Simulation summary

With r²SCAN, we obtain for HgKSb in P6$_{3}$/mmc a formation enthalpy of -0.47 eV/atom.
With optB86b-vdW, we obtain for Cl$_{7}$Cu$_{4}$Li$_{9}$ in P4/mmm a formation enthalpy of -1.35 eV/atom.